Computed values

Task: estimate the DFT-PBEsol result for a twinned bicrystal of MnP-type NiSi with nitrogen in the interstices of its (101) twin boundary (0.99 solute atoms per nm²) (remark: not checked against measurements; a lower structure may exist).
Answer: most-stable-site segregation energy, bulk NiSi same-site reference, negative when bound -1.12 eV